First-principles data

At the r²SCAN+rVV10 level, the reaction Hf(NMe2)4 → C8H23HfN4* + H* (by C-H scission; Hf(NMe2)4 = tetrakis(dimethylamido)hafnium) at a full inhibitor layer of methanethiol (bound by MeSH → CH3S* + ½ H2; 6.1 per nm²) on clean Cu(111) surface (1.48 nm² supercell) (remark: an unconfirmed saddle; the inhibitors move aside, over an unknown barrier) shows a Bader charge of the reacting Cu atom at the transition state of 0.08 e, a Bader charge of the reacting C atom at the transition state of 0.54 e and a Bader charge of the reacting H atom at the transition state of -0.18 e.